Simulation summary

1. LaK₂AtO₆ [Fm3̄m]: r²SCAN zz component of the K electric-field-gradient tensor in its principal axis system 0.00 ×10²¹ V/m², zz component of the La electric-field-gradient tensor in its principal axis system 0.00 ×10²¹ V/m², zz component of the At electric-field-gradient tensor in its principal axis system 0.00 ×10²¹ V/m², zz component of the O electric-field-gradient tensor in its principal axis system 14.1 ×10²¹ V/m², oxygen electric field gradient (EFG) asymmetry parameter 0.00, size of the O NMR quadrupolar coupling CQ 8.73 MHz
2. Mg₄Bi₂O₉ [P3̄c1]: GW (G0W0@r2SCAN) calculated bandgap 3.33 eV
3. La2MgZnS5 [Cmc21]: r²SCAN electron effective mass along [100] 0.52 m_0, effective mass of electrons along the crystallographic c axis 0.65 m_0, electron effective mass me* along the b direction 1.5 m_0
4. Y3ZnGa3 [C2/m]: r²SCAN relative change in magnetic moment per unit volumetric strain, (dM/M)/(dV/V) 0.21, bulk modulus of elasticity 75.6 GPa
5. CoCrHf [Imma]: r²SCAN D(EF) 0.69 per eV per atom
6. CoHoGe [Pnma]: r²SCAN mean Bader charge on holmium atoms 1.50 e, mean Bader charge on cobalt atoms -0.50 e, mean Bader charge on germanium atoms -0.99 e
7. Ga₅Co₄V [P4/mmm]: r²SCAN largest on-site spin moment (sphere-integrated) 1.70 μB
8. La3ZrIn12 [P4/mmm]: r²SCAN Drude plasma frequency 4.42 eV, Fermi velocity vF (rms) 6.97 ×10⁵ m/s, interconnect figure of merit ρλ 19.3 ×10⁻¹⁶ Ω m², ħω_p,min 3.98 eV, Drude plasma energy (maximum over directions) 4.62 eV, ρλ product along the best axis 17.6 ×10⁻¹⁶ Ω m²
9. C8H15Cl3HgN2 [Cc]: r2SCAN+rVV10 electron mass 4° off the c-axis 1.4 m_0, electron effective mass me* along the b direction 3.6 m_0, effective electron mass at 4° to the a* axis 12 m_0
10. double perovskite WMnCa₂O₆: r2SCAN+U mh* along c 2.6 m_0, mh* along b 5.4 m_0
11. In₈CuY₂ [P4/mmm]: r²SCAN (remark: metallic, and in good metals electrons carry most of the heat) Pugh's ductility index (B/G) 2.67, vl 3.55 km/s, shear sound velocity 1.78 km/s, average sound velocity 1.99 km/s, Debye temperature 207 K, minimum lattice thermal conductivity 0.48 W/(m·K)
12. IrInLaO₆ [P3̄1c]: r²SCAN shear modulus 45.6 GPa, Young's modulus 123 GPa, Poisson's ratio 0.34, D_calc 7.01 g/cc, bulk modulus of elasticity 124 GPa, universal anisotropy index (5G_V/GR + KV/KR − 6) 0.72
13. InAu₄Pd₄ [I4/mmm]: r²SCAN mean Bader charge on palladium atoms -0.08 e, mean Bader charge on gold atoms -0.16 e, mean Bader charge on indium atoms 0.96 e
14. Ti₂RbCl₆ [C2/m]: r2SCAN+U+rVV10 mean atomic spin moment of titanium including its induced spin density 1.5 μB
15. SrO₃ [Aea2]: GW (G0W0@r2SCAN) calculated lowest direct bandgap 5.84 eV, quasiparticle weight at the valence band maximum 0.78, Z_CBM 0.82, calculated fundamental gap including spin–orbit effects 5.84 eV, calculated minimum direct band gap with spin-orbit coupling 5.84 eV
16. LiCr2PaO8 [I-4m2]: r²SCAN effective mass of electrons along the crystallographic c axis 1.1 m_0
17. C₁₂H₁₂CoN₈ [P2₁/c]: r2SCAN+rVV10 elastic constant C11 26.2 GPa, elastic constant C12 15.9 GPa, elastic constant C13 29.8 GPa, elastic constant C22 33.2 GPa, elastic constant C23 18.7 GPa, elastic constant C33 112 GPa
18. BaNO₃Cl [Pnma]: r²SCAN elastic constant C44 16.5 GPa, elastic constant C55 21.0 GPa, elastic constant C66 19.9 GPa
19. AlRhSc [Imma]: r²SCAN real part ε1 of the complex permittivity for 633 nm light -2.7, imaginary dielectric function ε2(633 nm) 16
20. WMnCo2 [P4/mmm]: r²SCAN calculated fundamental gap including spin–orbit effects 0.00 eV
21. Zn₃Hf [P6₃/mmc]: r²SCAN color coordinate L* 79, a* 0.00, CIELAB b* (+ yellow, − blue) 3, C*ab 3
22. KMgCrBr6 [P-31c]: r2SCAN+U+rVV10 shifted to the HSE06 gap real part of the refractive index at 589 nm with the electric field perpendicular to c 1.94, RI at 589 nm (along c) 1.89
23. GaBa₄Sb [Pnma]: r²SCAN distance between the nearest barium and gallium atoms 3.35 Å, distance between the nearest barium and antimony atoms 3.44 Å
24. Mn₂BaSb₂ [I4/mmm]: r2SCAN+rVV10 absolute value of the spin moment μS at the Mn site (SOC included) 4.12 μB
25. SmCr2B6 [Immm]: r²SCAN shortest B–B distance 1.75 Å, distance between the nearest chromium and boron atoms 2.13 Å, distance between the nearest samarium and boron atoms 2.83 Å
26. Sr2PdSnO6 [P21/c]: r²SCAN electron effective mass me* along the b direction 1.1 m_0, effective electron mass along c* 1.3 m_0, electron effective mass along [100] 1.3 m_0
27. PdPbBr₆ [C2/c]: r2SCAN+rVV10 mean Bader charge on lead atoms 1.24 e, mean Bader charge on palladium atoms 0.70 e, mean Bader charge on bromine atoms -0.32 e
28. Sn₂YLa₃ [Ibam]: r²SCAN shear modulus 23.4 GPa, Young's modulus 60.5 GPa, Poisson's ratio 0.29, D_calc 6.13 g/cc, bulk modulus of elasticity 47.2 GPa, universal anisotropy index (5G_V/GR + KV/KR − 6) 0.24
29. AuWNb₂ [Cmmm]: r²SCAN unscreened Drude ħω_p 5.86 eV, smallest eigenvalue of the unscreened plasma frequency tensor 4.65 eV, lowest plasmon excitation energy 10.89 eV, plasmonic figure of merit −ε′/ε″ at 633 nm 0.16, solar absorptance at zero transmittance 35 %, VLT (10 nm film) 16 %
30. ordered Y₂CTe₀.₅Se₀.₅ [P6̄m2]: r²SCAN Drude plasma frequency 1.30 eV, Fermi velocity vF (rms) 3.63 ×10⁵ m/s, interconnect figure of merit ρλ 113 ×10⁻¹⁶ Ω m², ħω_p,min 0.69 eV, Drude plasma energy (maximum over directions) 1.51 eV, ρλ product along the best axis 86.9 ×10⁻¹⁶ Ω m²
31. AlAu₃Nb₁₂ [Pmmm]: r²SCAN D(EF) with spin-orbit interaction 1.37 per eV per atom
32. Rh₇Ba₃P₂ [R3̄m]: r²SCAN mean atoms-in-molecules (AIM) basin volume for Ba 23.1 Å^3, mean atoms-in-molecules (AIM) basin volume for Rh 19.6 Å^3, mean atoms-in-molecules (AIM) basin volume for P 12.1 Å^3